Computed values

Na2TaNbO6 [P21] by r2SCAN meta-GGA -> density 5.87 g/cc, decomposition energy ΔE$_d$ (compound minus competing phases) 3 meV per atom, atomisation energy per atom 6.18 eV/atom
CdTi(BO3)2 [P63/m] by r2SCAN meta-GGA -> decomposition energy ΔE$_d$ (compound minus competing phases) 27 meV per atom
Mo$_2$Ti$_3$Ba$_2$O$_9$ [P4/mmm, tetragonal], spin-unpolarized by DFT (PBE) -> shear modulus G 110 GPa, Young's modulus 274 GPa
orthorhombic lutetium chromite, compare: elements by RPBE -> RPBE equilibrium volume 11.14 Å^3/atom, formation energy computed using the RPBE functional -2.581 eV/atom, maximum local magnetic moment (RPBE) 2.32 μB
PbAgTeF [P4/nmm, tetragonal] by r2SCAN+rVV10 -> V/N 22 Å^3/atom
Cu2HfSe3 [C2/m] by r2SCANh -> calculated smallest valence-to-conduction band separation at the same k-point 1.44 eV, density 7.17 g/cc, decomposition energy ΔE$_d$ (compound minus competing phases) -18 meV per atom
V$_3$TiC$_4$ [Pm$\bar{3}$m, cubic] by r2SCAN meta-GGA -> shear modulus G 221 GPa, Young's modulus 534 GPa
Ta$_2$NiEuBa$_2$O$_9$ [P$\bar{3}$m1, trigonal] by r2SCANh -> calculated band-gap energy 1.5 eV
Pd2(OH)F3 [P21] by r2SCAN meta-GGA -> magnetic moment per atom 0.0 μB per atom
RhVO4 [P21] by HSE06 hybrid DFT -> calculated smallest valence-to-conduction band separation at the same k-point 1.55 eV
Sr3Bi2Fe2O9 [I4/mmm] by r2SCAN+U -> maximum local magnetic moment 3.71 μB, magnetization 0.00 T, absolute DOS spin polarization at E$_F$ 0.0 %, E(lowest non-FM order) − E(FM) -177 meV per magnetic atom
CeFeO3 [Pnma] by DFT (PBE) -> magnetic moment per atom 0.0 μB per atom